Relaxed structures from a DFT study of Al on Si's site next to Si on C's site in SiC (P63mc)

They can include metastable forms and reference structures, such as a clean host or a free molecule. Learned potentials proposed many of the starting structures, and made any amorphous part.

A periodic cell (AlC199Si200, charge -1), relaxed in r2SCAN:
400
Lattice="15.3893 0 0 -7.6947 13.3275 0 0 0 20.1545" pbc="T T T"
Si -0.001 0.001 0
Si 3.077 0 0
Si 6.156 0.001 0
Si 9.235 0.001 0.001
Si 12.309 0.001 0.001
Si 1.538 2.666 0
Si 4.617 2.666 0
Si 7.697 2.667 0.003
Si 10.772 2.667 0.001
Si 13.847 2.667 0.003
Si -3.079 5.331 0.001
Si -0.002 5.332 0.001
Si 3.077 5.333 -0.001
Si 6.157 5.332 0.001
Si 9.234 5.331 0.001
Si -1.539 7.995 0.001
Si 1.538 7.997 -0.001
Si 4.617 7.997 -0.001
Si 7.694 7.995 0.001
Si 10.772 7.994 0.003
Si -6.156 10.662 0
Si -3.079 10.662 0
Si 0.001 10.662 -0.001
Si 3.077 10.663 -0.001
Si 6.154 10.662 -0.001
C -0.001 0 1.887
C 3.077 0 1.885
C 6.156 0 1.887
C 9.235 0.001 1.887
C 12.309 0.001 1.887
C 1.538 2.667 1.887
C 4.617 2.667 1.887
C 7.696 2.667 1.889
C 10.772 2.666 1.889
C 13.848 2.667 1.889
C -3.079 5.331 1.889
C -0.002 5.333 1.887
C 3.077 5.334 1.884
C 6.156 5.333 1.887
C 9.233 5.331 1.889
C -1.539 7.995 1.887
C 1.539 7.997 1.887
C 4.616 7.997 1.887
C 7.693 7.995 1.887
C 10.772 7.995 1.889
C -6.157 10.662 1.887
C -3.078 10.662 1.887
C 0.002 10.661 1.884
C 3.077 10.662 1.887
C 6.153 10.661 1.884
Si -0.002 1.778 2.517
Si 3.077 1.776 2.517
Si 6.156 1.778 2.517
Si 9.234 1.777 2.52
Si 12.31 1.777 2.52
Si -1.54 4.443 2.52
Si 1.539 4.446 2.514
Si 4.616 4.446 2.514
Si 7.694 4.443 2.52
Si 10.772 4.443 2.521
Si -3.078 7.108 2.52
Si 0 7.109 2.519
Si 3.077 7.109 2.518
Si 6.155 7.109 2.519
Si 9.233 7.108 2.52
Si -4.617 9.773 2.517
Si -1.537 9.773 2.514
Si 1.539 9.773 2.518
Si 4.616 9.773 2.518
Si 7.691 9.773 2.514
Si -6.155 12.44 2.517
Si -3.079 12.44 2.517
Si 0.002 12.438 2.514
Si 3.077 12.439 2.519
Si 6.153 12.438 2.514
C -0.002 1.778 4.407
C 3.077 1.777 4.409
C 6.157 1.778 4.407
C 9.234 1.777 4.414
C 12.31 1.777 4.414
C -1.539 4.444 4.414
C 1.539 4.45 4.403
C 4.616 4.45 4.403
C 7.694 4.444 4.414
C 10.772 4.443 4.414
C -3.078 7.108 4.414
C 0.001 7.109 4.412
C 3.077 7.11 4.412
C 6.154 7.109 4.412
C 9.232 7.108 4.414
C -4.617 9.772 4.407
C -1.533 9.771 4.403
C 1.54 9.773 4.412
C 4.615 9.773 4.412
C 7.688 9.771 4.403
C -6.156 12.439 4.409
C -3.078 12.439 4.409
C 0.005 12.436 4.403
C 3.077 12.438 4.412
C 6.15 12.436 4.403
Si 3.077 0 5.046
Si -1.538 2.665 5.038
Si 1.539 2.674 5.024
Si 4.616 2.674 5.024
Si 7.693 2.665 5.038
Si 10.772 2.665 5.039
Si -3.078 5.332 5.039
Si 0.001 5.333 5.036
Si 3.077 5.334 5.035
Si 6.154 5.333 5.036
Si 9.233 5.332 5.039
Si -4.617 7.998 5.038
Si -1.537 7.997 5.036
Si 1.539 7.997 5.038
Si 4.616 7.997 5.038
Si 7.692 7.997 5.036
Si -3.071 10.659 5.024
Si 0.001 10.661 5.035
Si 3.077 10.662 5.038
Si 6.153 10.661 5.035
Si 9.226 10.659 5.024
Si -1.533 13.324 5.024
Si 1.539 13.326 5.036
Si 4.615 13.326 5.036
Si 7.687 13.323 5.024
C 3.077 0 6.942
C -1.54 2.666 6.925
C 1.536 2.686 6.896
C 4.619 2.686 6.896
C 7.694 2.666 6.925
C 10.772 2.666 6.925
C -3.078 5.331 6.925
C -0.001 5.335 6.922
C 3.077 5.335 6.923
C 6.155 5.335 6.922
C 9.233 5.331 6.925
C -4.617 7.997 6.925
C -1.536 7.995 6.922
C 1.539 7.997 6.925
C 4.615 7.997 6.925
C 7.691 7.995 6.922
C -3.062 10.651 6.896
C 0.003 10.661 6.923
C 3.077 10.661 6.925
C 6.152 10.661 6.923
C 9.217 10.65 6.896
C -1.521 13.32 6.896
C 1.542 13.326 6.922
C 4.613 13.326 6.922
C 7.676 13.32 6.896
Si 1.492 0.916 7.523
Si 4.663 0.916 7.523
Si 3.077 3.554 7.549
Si -4.617 11.497 7.523
Si -1.54 11.551 7.549
Si 7.695 11.551 7.549
Si 7.699 0.887 7.557
Si 10.772 0.888 7.555
Si 13.845 0.887 7.557
Si -0.001 3.56 7.557
Si 6.156 3.56 7.557
Si 9.233 3.554 7.558
Si 12.311 3.554 7.558
Si -1.538 6.22 7.555
Si 1.539 6.22 7.557
Si 4.616 6.22 7.557
Si 7.693 6.221 7.555
Si 10.772 6.221 7.558
Si -3.074 8.882 7.557
Si 0 8.885 7.557
Si 3.077 8.885 7.558
Si 6.155 8.885 7.557
Si 9.229 8.882 7.557
Si 1.539 11.55 7.557
Si 4.616 11.551 7.557
C 10.772 0.89 9.448
C 1.405 0.966 9.358
C 4.75 0.966 9.358
C 3.077 3.554 9.447
C -1.541 6.219 9.448
C 7.695 6.219 9.448
C -4.617 11.397 9.358
C -1.54 11.551 9.447
C 7.695 11.551 9.447
C 7.721 0.887 9.451
C 13.823 0.887 9.451
C -0.012 3.578 9.451
C 6.167 3.578 9.451
C 9.235 3.556 9.452
C 12.309 3.556 9.452
C 1.538 6.222 9.453
C 4.616 6.222 9.453
C 10.772 6.217 9.452
C -3.064 8.863 9.451
C 0.001 8.884 9.453
C 3.077 8.885 9.453
C 6.153 8.884 9.453
C 9.219 8.863 9.451
C 1.54 11.55 9.453
C 4.614 11.55 9.453
Al 3.077 0 9.664
Si 6.165 0.013 10.062
Si 9.243 0.002 10.074
Si 12.301 0.002 10.074
Si 15.379 0.013 10.062
Si -1.54 2.666 10.072
Si 1.523 2.669 10.062
Si 4.632 2.669 10.062
Si 7.695 2.666 10.073
Si 10.772 2.666 10.073
Si -3.079 5.331 10.073
Si -0.007 5.339 10.074
Si 3.077 5.328 10.075
Si 6.161 5.339 10.074
Si 9.233 5.331 10.073
Si -4.617 7.996 10.073
Si -1.536 7.988 10.074
Si 1.539 7.997 10.076
Si 4.616 7.997 10.076
Si 7.691 7.988 10.074
Si -3.084 10.648 10.062
Si 9.239 10.648 10.062
Si -0.004 10.664 10.075
Si 3.077 10.662 10.076
Si 6.158 10.664 10.075
Si 3.077 0 11.893
C 6.234 0.002 11.966
C 9.257 0.001 11.965
C 12.287 0.001 11.965
C 15.31 0.002 11.966
C 1.498 2.733 11.966
C 4.657 2.733 11.966
C 7.699 2.668 11.967
C 10.772 2.668 11.965
C 13.845 2.668 11.967
C 3.077 5.341 11.968
C 9.235 5.33 11.965
C 12.309 5.33 11.965
C -0.013 5.352 11.965
C 6.168 5.352 11.965
C -1.528 7.976 11.965
C 1.539 7.997 11.967
C 4.615 7.997 11.967
C 7.683 7.976 11.965
C 10.772 7.992 11.967
C -3.04 10.593 11.966
C 9.195 10.593 11.966
C 0.008 10.658 11.968
C 3.077 10.661 11.967
C 6.147 10.658 11.968
Si -0.003 1.779 12.602
Si 6.158 1.779 12.602
Si 9.236 1.778 12.594
Si 12.308 1.778 12.594
Si -1.541 4.445 12.594
Si 7.696 4.445 12.594
Si 10.772 4.443 12.593
Si 1.515 4.477 12.594
Si 4.64 4.477 12.594
Si -3.077 7.106 12.594
Si 0 7.109 12.598
Si 3.077 7.112 12.595
Si 6.155 7.109 12.598
Si 9.232 7.106 12.594
Si -1.522 9.737 12.594
Si 7.676 9.737 12.594
Si -4.617 9.771 12.602
Si 1.542 9.772 12.595
Si 4.613 9.772 12.595
Si 0.041 12.443 12.594
Si 3.077 12.439 12.598
Si 6.114 12.443 12.594
Si 3.077 1.995 12.672
Si -6.345 12.331 12.672
Si -2.89 12.331 12.672
C 0.002 1.776 14.504
C 6.152 1.776 14.504
C 9.234 1.777 14.493
C 12.31 1.777 14.493
C -1.54 4.444 14.493
C 7.694 4.444 14.493
C 10.772 4.443 14.492
C 1.533 4.454 14.497
C 4.621 4.454 14.497
C -3.078 7.108 14.493
C 0 7.109 14.496
C 3.077 7.111 14.494
C 6.154 7.109 14.496
C 9.233 7.108 14.493
C -4.617 9.777 14.504
C -1.532 9.764 14.497
C 1.541 9.773 14.494
C 4.614 9.773 14.494
C 7.687 9.764 14.497
C 0.012 12.438 14.497
C 3.077 12.438 14.496
C 6.143 12.438 14.497
C 3.077 1.829 14.555
C -6.201 12.414 14.555
C -3.034 12.414 14.555
Si 3.077 0 15.084
Si 9.237 0.001 15.119
Si 12.307 0.001 15.119
Si -1.539 2.666 15.116
Si 1.531 2.683 15.141
Si 4.624 2.683 15.141
Si 7.694 2.666 15.116
Si 10.772 2.666 15.114
Si -3.079 5.331 15.114
Si -0.003 5.335 15.119
Si 3.077 5.335 15.116
Si 6.157 5.335 15.119
Si 9.233 5.331 15.114
Si -4.617 7.998 15.116
Si -1.538 7.993 15.119
Si 1.539 7.997 15.116
Si 4.616 7.997 15.116
Si 7.692 7.993 15.119
Si -3.068 10.648 15.141
Si 9.222 10.647 15.141
Si 0.002 10.661 15.116
Si 3.077 10.662 15.116
Si 6.152 10.661 15.116
Si -1.521 13.326 15.141
Si 7.676 13.326 15.141
C 3.077 0 16.996
C 6.165 0.004 17.025
C 9.235 0.002 17.009
C 12.309 0.002 17.009
C 15.379 0.004 17.025
C 1.53 2.672 17.025
C 4.625 2.672 17.025
C 7.697 2.667 17.009
C 10.772 2.667 17.006
C 13.847 2.667 17.009
C -3.079 5.331 17.006
C -0.003 5.332 17.009
C 3.077 5.332 17.007
C 6.158 5.332 17.009
C 9.234 5.331 17.006
C -1.54 7.995 17.009
C 1.538 7.997 17.006
C 4.616 7.997 17.006
C 7.695 7.995 17.009
C 10.772 7.994 17.009
C -3.077 10.652 17.025
C 0 10.662 17.007
C 3.077 10.662 17.006
C 6.154 10.662 17.007
C 9.232 10.652 17.025
Si 1.539 0.889 17.636
Si 4.616 0.889 17.636
Si 7.699 0.892 17.645
Si 10.772 0.89 17.637
Si 13.845 0.892 17.645
Si -0.006 3.557 17.645
Si 3.077 3.556 17.641
Si 6.161 3.557 17.645
Si 9.234 3.555 17.636
Si 12.31 3.555 17.636
Si -1.541 6.219 17.637
Si 1.538 6.22 17.636
Si 4.617 6.22 17.636
Si 7.695 6.219 17.637
Si 10.772 6.218 17.636
Si -3.079 8.88 17.644
Si -0.001 8.885 17.636
Si 3.077 8.885 17.635
Si 6.156 8.885 17.636
Si 9.234 8.88 17.644
Si 7.693 11.55 17.641
Si -4.617 11.551 17.636
Si -1.538 11.55 17.641
Si 1.539 11.552 17.636
Si 4.616 11.552 17.636
C 1.539 0.889 19.532
C 4.616 0.889 19.532
C 7.697 0.891 19.537
C 10.772 0.89 19.532
C 13.847 0.891 19.537
C -0.004 3.556 19.537
C 3.077 3.556 19.535
C 6.159 3.556 19.537
C 9.234 3.555 19.532
C 12.31 3.555 19.532
C -1.541 6.219 19.532
C 1.538 6.22 19.531
C 4.617 6.22 19.531
C 7.696 6.219 19.532
C 10.772 6.219 19.532
C -3.079 8.882 19.537
C -0.001 8.885 19.531
C 3.077 8.885 19.531
C 6.156 8.885 19.531
C 9.234 8.882 19.537
C -4.617 11.551 19.532
C -1.538 11.55 19.535
C 1.539 11.552 19.531
C 4.616 11.552 19.531
C 7.693 11.55 19.535
